DFT results

clean amorphous HfO2 surface, surface O atom (bonded to 2 Hf, and to Hf of the adsorbate; 0.5 Å below the adsorbate-free surface's top heavy atom) beside reacted HfCl4 (split into Cl3Hf (on Hf and O) and Cl (on Hf)), coverage 0.84 per nm² by PBEsol ΔSCF on r²SCAN+rVV10 geometries (remark: its lab check passed, but had no case like this; one small patch, and a learned potential made the glass; other products may be lower) → O 1s core-level binding energy (CLBE, from the surface's pre-adsorption vacuum level, aligned to one measured peak) 536.12 eV, O 1s binding energy shift relative to the substrate peak 0.34 eV